compound & space group & case & functional & remark & result \\
\hline
hexagonal ordered CdW0.5Mo0.5N2 & P-6m2 & - & PBEsol+DMFT & - & largest paramagnetic-state d-shell local moment at long times 0.000 Bohr magnetons; largest instantaneous d-shell moment m_inst 1.668 Bohr magnetons; mass enhancement m*/m 1.024 \\
Fe5PtCoNi3 & P4mm & -1.6% biaxial strain in the (001) plane & GGA-PBEsol & - & ε⊥ (normal to the (001) plane) 1.927 % \\
tetragonal La2NiGa10 & I4/mmm & (100) plane strained biaxially by +2% & GGA-PBEsol & doubtful & E_strain 4.337 meV/atom \\
monoclinic Co3PtAl2 & Cm & - & GGA-PBEsol & - & ΔEf -0.34 eV atom⁻¹ \\
orthorhombic Mo4CuPt2Ni & Amm2 & - & r²SCAN & - & V/N 14.3 Å³ per atom \\
AuZrPO5 & C2/c & - & HSE06+BSE & - & lowest direct exciton binding energy 1.033 eV; energy of the first bright exciton 3.018 eV; refractive index at λ = 589 nm from the Bethe–Salpeter equation 2.054 \\
triclinic C4N5Se3 & P-1 & under an applied pressure of 4.5 GPa & r2SCAN+D3(BJ) & - & unit-cell parameter a 3.988 Å; b 8.269 Å; c-axis length 9.696 Å; theoretical density 3.926 g cm⁻³; mean distance to the closest neighbouring atom 1.473 Å; average nearest-neighbor distance at the 2-coordinate Se site 1.810 Å \\
rhombohedral MnFe5Ni & R3m & - & GGA-PBEsol & doubtful & ΔEf 0.04 eV atom⁻¹ \\